Within r2SCAN+D3(BJ), HfS₃SeZr (Cm, no. 8) is found to have a formation enthalpy of -1.80 eV/atom. MgMnTeO6 (P312) was studied in r²SCAN (remark: not the ground state), where its formation enthalpy equals -1.92 eV/atom. Within PET-OMAD-S (machine-learned potential), Cd₃SSeTe (Imm2, no. 44) is found to have a formation enthalpy of -0.40 eV/atom. Within PET-OMat-S (machine-learned potential), AlCuRu (Imma, no. 74) is found to have a formation enthalpy of -0.11 eV/atom. F₆Hg₂Sn (P-62m, no. 189) was studied in GGA-PBEsol, where its formation enthalpy equals -1.74 eV/atom. Within GGA-PBEsol, lanthanum scandate (P3m1, no. 156) is found to have a formation enthalpy of -3.44 eV/atom. Ta2V2CrRh (Cm) was studied in PET-OMat-S (machine-learned potential), where its formation enthalpy equals -0.15 eV/atom. Within rev-vdW-DF2, Hf2NbSe2Te4 (P3m1) is found to have a formation enthalpy of -0.85 eV/atom. Within MACE-MPA-0 (machine-learned potential), CdPt₂Sc (P4/mmm, no. 123) is found to have a formation enthalpy of -0.88 eV/atom. Within MACE-MPA-0 (machine-learned potential), Ba₈LaS₁₀Y (P4, no. 75) is found to have a formation enthalpy of -2.04 eV/atom. Ca₂Te₃Zn (Immm, no. 71) was studied in GGA-PBEsol, where its formation enthalpy equals -1.06 eV/atom. Within RPA@r2SCAN, TiPdNiGa (F-43m) is found to have a formation enthalpy of -0.60 eV/atom.